{"formula": "a P vacancy near the interface of Al2O3 on In-terminated InP(001)", "case": "1.9 Å into the InP from interface 2, the lower cation-terminated (001) face of InP against Al2O3, at a site bonded to 4 In", "xc": "HISS", "remark": "one site in one model; one charge is only metastable; includes a wider rearrangement of the stack; the same calculation in HSE06 missed its lab check", "ε(0/-1) − E_VBM, InP [eV]": 2.05, "ε(0/-3) − E_VBM, InP [eV]": 2.07}